LaMg₂Ni₉ (#166) / r²SCAN / states at the Fermi level per eV per atom of its element (La 5d) 0.30 / states at the Fermi level per eV per atom of its element (La 4f) 0.059 / states at the Fermi level per eV per atom of its element (Ni 3d) 0.70
In2SbAs (P-4m2) / r²SCAN+rVV10 / absorption of a small sphere in water (400 to 700 nm) 8.1 μm²/μm³ / absorption of a small sphere in water (700 to 1350 nm) 1.7 μm²/μm³
Sr2MgAl3 (R-3m) / r²SCAN / interband ε2 (3 eV) 8.9 / interband ε2 (5 eV) 4.0
Ba₅Sr₂Au₄ (#12) / r²SCAN / nearest neighbours (Sr–Au) 3.20 Å / nearest neighbours (Ba–Au) 3.27 Å